rigid-ion Morse (force field) predicts that orthorhombic TiGeSi2O8 [Immm, #71] ((001) in-plane biaxial strain of -0.8%) has an energy relative to the unstrained structure of 2.522 meV/atom and an avg. in-plane stress (+ = tension) of -5.625 GPa. PBEsol+D3 gives tetragonal CsK4CuO2Se [P4/mmm, #123] (+1.5% axial strain in the [001] direction) an energy relative to the unstrained structure of 1.046 meV/atom and a tension-positive uniaxial stress of 0.796 GPa. PBEsol gives orthorhombic CuSi2P3 [Imm2, #44] (under biaxial strain of -3% in the (100) plane, other dimensions fixed) an energy relative to the unstrained structure of 27.30 meV/atom and an avg. in-plane stress (+ = tension) of -8.649 GPa. r²SCAN gives rhombohedral Li7TaO6 [R3, #146] ((11-20) in-plane biaxial strain of -1.5%) an energy relative to the unstrained structure of 2.582 meV/atom and an avg. in-plane stress (+ = tension) of -3.030 GPa. r²SCAN gives KNa4CuO2Se [P4/mmm] (-1.5% uniaxial strain along [001]) an energy relative to the unstrained structure of 1.350 meV/atom and a tension-positive uniaxial stress of -1.429 GPa. PET-MAD-S 1.6+D3(BJ) (machine-learned potential) gives tetragonal Bi2OS2 [P4/nmm, #129] (under biaxial strain of +3% in the (001) plane, other dimensions fixed) an energy relative to the unstrained structure of 23.46 meV/atom and an avg. in-plane stress (+ = tension) of 5.408 GPa. PBEsol gives rhombohedral GeC [R-3m, #166] ((0001) in-plane biaxial strain of -1%) an energy relative to the unstrained structure of 3.610 meV/atom and an avg. in-plane stress (+ = tension) of -4.700 GPa. PBEsol predicts that rhombohedral Hg4Se3Te [R3m, #160] (under biaxial strain of +2.4% in the (11-20) plane, other dimensions fixed) has an energy relative to the unstrained structure of 11.07 meV/atom and an avg. in-plane stress (+ = tension) of 2.336 GPa. OFR2 gives orthorhombic BaS3 [Aea2, #41] (-2.4% axial strain in the [010] direction) an energy relative to the unstrained structure of 1.220 meV/atom and a tension-positive uniaxial stress of -0.556 GPa. MACE-MPA-0 (machine-learned potential) predicts that cubic NbFe2In [Fm-3m, #225] ((110) in-plane biaxial strain of +2%) has an energy relative to the unstrained structure of 10.37 meV/atom and an avg. in-plane stress (+ = tension) of 5.292 GPa. PBEsol gives Cd3STe2 [Imm2] (-3% biaxial strain in the (001) plane, other dimensions held) an energy relative to the unstrained structure of 19.99 meV/atom and an avg. in-plane stress (+ = tension) of -3.474 GPa. PBEsol+D3 gives monoclinic KRbTl2O2 [Cm, #8] ((010) in-plane biaxial strain of -2.4%) an energy relative to the unstrained structure of 4.491 meV/atom and an avg. in-plane stress (+ = tension) of -1.306 GPa. LDA gives trigonal WMo2S5Te [P3m1, #156] ((0001) in-plane biaxial strain of +1%) an energy relative to the unstrained structure of 2.954 meV/atom and an avg. in-plane stress (+ = tension) of 2.606 GPa. MACE-MPA-0 (machine-learned potential) predicts that L12 MnNi3 [Pm-3m] (+1.6% biaxial strain in the (001) plane) has an energy relative to the unstrained structure of 4.884 meV/atom and an avg. in-plane stress (+ = tension) of 4.106 GPa. r²SCAN gives Sr4ZrPb3O12 [P-1] (-1.6% biaxial strain in the (010) plane) an energy relative to the unstrained structure of 5.493 meV/atom and an avg. in-plane stress (+ = tension) of -3.871 GPa. r²SCAN gives Li2O [Fm-3m] (-0.5% uniaxial strain along [001]) an energy relative to the unstrained structure of 0.230 meV/atom and a tension-positive uniaxial stress of -0.917 GPa. SevenNet-0 (machine-learned potential) predicts that chalcopyrite MgGeP2 ((100) in-plane biaxial strain of +2%) has an energy relative to the unstrained structure of 3.730 meV/atom and an avg. in-plane stress (+ = tension) of 1.312 GPa. PBEsol predicts that InGaAl2N4 [R3m] (-2.4% biaxial strain in the (0001) plane) has an energy relative to the unstrained structure of 18.01 meV/atom and an avg. in-plane stress (+ = tension) of -10.15 GPa. r²SCAN gives rhombohedral SrPbSn2O6 [R3, #146] (+0.8% axial strain in the [0001] direction) an energy relative to the unstrained structure of 0.196 meV/atom and a tension-positive uniaxial stress of 0.513 GPa. LDA predicts that rhombohedral KNa2BiBr6 [R3, #146] ((0001) in-plane biaxial strain of -0.8%) has an energy relative to the unstrained structure of 0.290 meV/atom and an avg. in-plane stress (+ = tension) of -0.191 GPa. r²SCAN predicts that cinnabar-type HgTe ([11-20], [0001] shear strain component = +1.2%) has an energy relative to the unstrained structure of 0.221 meV/atom and a shear stress component of 0.179 GPa. PBEsol predicts that geikielite (MgTiO3) (under biaxial strain of +3% in the (11-20) plane, other dimensions fixed) has an energy relative to the unstrained structure of 20.60 meV/atom and an avg. in-plane stress (+ = tension) of 10.05 GPa. r²SCAN predicts that tetragonal PbTa2O6 [P4/mmm, #123] (+1.5% axial strain in the [001] direction) has an energy relative to the unstrained structure of 2.935 meV/atom and a tension-positive uniaxial stress of 4.372 GPa. PET-MAD-S 1.6 (machine-learned potential) gives tetragonal Hg2Mg2Se3Te [P-4m2, #115] ((100) in-plane biaxial strain of +1.6%) an energy relative to the unstrained structure of 3.347 meV/atom and an avg. in-plane stress (+ = tension) of 1.137 GPa. MACE-MPA-0 (machine-learned potential) predicts that trigonal In2Se [P-3m1, #164] (under biaxial strain of -1.5% in the (11-20) plane, other dimensions fixed) has an energy relative to the unstrained structure of 2.498 meV/atom and an avg. in-plane stress (+ = tension) of -0.971 GPa. optB88-vdW gives monoclinic In2GaAlP3Sb [Cm, #8] ((001) in-plane biaxial strain of +1%) an energy relative to the unstrained structure of 1.444 meV/atom and an avg. in-plane stress (+ = tension) of 0.856 GPa. r²SCAN predicts that tetragonal K2HgSiSe4 [I-42m, #121] (-2.4% axial strain in the [001] direction) has an energy relative to the unstrained structure of 3.660 meV/atom and a tension-positive uniaxial stress of -1.760 GPa. PET-OMat-S+D3(BJ) (machine-learned potential) gives rhombohedral In3GaSe2S2 [R3m, #160] (-1.5% axial strain in the [11-20] direction) an energy relative to the unstrained structure of 1.216 meV/atom and a tension-positive uniaxial stress of -1.005 GPa. MACE-MPA-0 (machine-learned potential) gives Zn2STe [P3m1] (+3% uniaxial strain along [11-20]) an energy relative to the unstrained structure of 3.465 meV/atom and a tension-positive uniaxial stress of 1.480 GPa. PET-OMAD-S (machine-learned potential) predicts that trigonal B2NP [P3m1, #156] ((10-10) in-plane biaxial strain of +3%) has an energy relative to the unstrained structure of 25.26 meV/atom and an avg. in-plane stress (+ = tension) of 14.47 GPa. r2SCAN+D3(BJ) gives ScZnRhO4 [Imma] (+1.5% biaxial strain in the (100) plane) an energy relative to the unstrained structure of 4.055 meV/atom and an avg. in-plane stress (+ = tension) of 3.856 GPa. MACE-MPA-0 (machine-learned potential) gives tetragonal RhSn2 [I4/mcm, #140] ((110) in-plane biaxial strain of +2%) an energy relative to the unstrained structure of 9.739 meV/atom and an avg. in-plane stress (+ = tension) of 3.685 GPa.